First-principles data

r2SCAN gives the (11-20) face of CaO (calcia) [P6_3/mmc] a surface energy of 0.88 J/m2. When CaO (Fm-3m) is measured, the mean surface energy is 1.31 J/m² (296 K, total surface energy, heat of solution).

HSE06 gives Na8CdPdSc4O12 [P-1] a computed band gap of 3.72 eV.

DD-r2SCANH with spin-orbit coupling predicts that HfTiO4 [I41/a] has a computed band gap of 5.45 eV. Experiment gives HfTiO4 (orthorhombic, Pbcn) an optical gap of 3.42 eV (film, as deposited, indirect allowed transition, XPS Hf:Ti 0.48:0.52, optical absorption).

r2SCAN+rVV10 gives the (3 0 1) face of Ga2Hf9MgSb4 [I-42m] a surface energy of 1.84 J/m2.

r2SCAN, with independent particles predicts that TaW2N [P4/nmm] has a film extinction coefficient at 365 nm of 2.50 and a refractive index n of the film at 365 nm of 3.05.

the Boltzmann equation for a metal (r2SCAN, scaled by Ziman's formula, with PBEsol's spin-orbit correction) gives AlB2-type HfB2 [P6/mmm] (spin-orbit: if heavy) an electrical resistivity due to phonon scattering at 77 K in the Ziman approximation, using r2SCAN with any correction for spin-orbit interaction of 0.46 micro-ohm cm.

r2SCAN predicts that Ba2Mg17 [R-3m] has an intermediate principal plasma energy normalized to the largest of 0.89, a flat-surface absorptance averaged over the solar spectrum of 23 %, a daylight transmittance at a film thickness of 10 nm of 24 %, a −ε1/ε2 at 633 nm of 1.31, a reflectivity at 633 nm of 79 % and a reflectance contrast between polarisations at 633 nm of 2 points.

r2SCAN+rVV10 gives IInTeZn [R3m] an E_form of -0.42 eV per atom.

r2SCAN gives the (1 1 1) face of pyrochlore LHO [Fd-3m] (remark: may be polar) a surface energy of 1.56 J/m2.

r2SCAN gives O7Y8 [Fm-3m] a bulk elastic modulus of 141 GPa.

r2SCAN with spin-orbit coupling predicts that PbSe2 (lead diselenide) [I4/mcm] has a r²SCAN bandgap Eg with SOC of 0.00 eV.

r2SCAN gives NiP3Si4 [R3m] a modulus of rigidity of 53 GPa and a Young's modulus (Y) of 137 GPa.